compound & symmetry & system & measured & method & remark & result \\
\hline
ordered NiGe₀.₅Si₀.₅ & P2₁/m & (0 0 1) slab, 11.3 Å film & - & PBEsol & - & surface energy 1.65 J/m² \\
GaBAl₆P₈ & P1 & - & - & GFN1-xTB (tight binding) & - & bulk modulus 74 GPa \\
ordered Sn₀.₅Ge₀.₅ & P3m1 & - & - & PBEsol & - & density of states within about 0.2 eV of the Fermi level 0.149 states/eV per atom \\
zinc-blende GaP & F-43m & (110) surface, 9.6 Å film & electron affinity 3.45 eV (single crystal, (110) face, cleaved surface, approximate preliminary value, photoemission) & LDA & - & electron affinity 4.66 eV \\
Pt2Pd4Si3 & Amm2 & Au substituting for Pd (site 1 of 3), 1 in 16 & - & PBEsol & - & substitution energy 1.18 eV \\
Si₄CGe₃ & R3m & In dopant on a Si site (In_Si) (next to 4 Ge), 25% In & - & revTPSS & - & density of states within about 0.4 eV of the Fermi level 0.185 states/eV per atom \\
WS₂ & - & two-dimensional (2D) nanosheet & - & HSE06 & - & calculated widest gap near the Fermi level 2.297 eV; calculated gap between filled and empty levels 2.297 eV \\
ordered Ga₀.₇₅Al₀.₂₅N & Pm & neutral interstitial O (Oᵢ), 32-atom cell, from the pure elements & - & PBEsol+D3(BJ) & doubtful: it includes the strain energy of another functional's geometry & defect formation energy 0.95 eV \\
CoNi3Si4 & Pm & Al substituting for Si (site 3 of 4), 1 in 16 & - & PBEsol & - & lattice constant a 5.222 Å; lattice constant b 3.160 Å; lattice constant c 5.700 Å; mean distance from the doped site to its 8 nearest neighbours 2.457 Å; change in volume per atom 0.415 % \\
WAs₂ & C2/m & (1 0 0) slab, 8.0 Å film & - & PET-OMat-S (machine-learned potential) & - & surface energy 1.12 J/m² \\
W & - & (001) thin film, about 8 Å thick, with In for the outermost W & - & PBEsol & - & density of states within about 0.2 eV of the Fermi level 0.585 states/eV per atom \\
ScAgP₂S₆ & P-31c & - & - & rev-vdW-DF2 & - & hole mass (harmonic mean over directions) 2.096 m_e \\
AuAg₅ & P-3m1 & neutral Ag interstitial (Agᵢ), 24-atom cell, Au-rich & - & PBEsol & doubtful & defect formation energy 4.53 eV \\
SrY₂B₂O₇ & R32 & - & - & PBE & doubtful: it includes the strain energy of another functional's geometry & energy of formation -2.94 eV per atom \\
Te2GeO6 & P21/c & - & - & HSE06@PBE & - & calculated band gap 5.18 eV \\
ordered VS₁.₅Se₀.₅ & P3m1 & - & - & LDA & - & density of states within about 0.4 eV of the Fermi level 0.644 states/eV per atom; spin polarisation near the Fermi level -7.65 %; largest spin moment on one atom 0.698 μB \\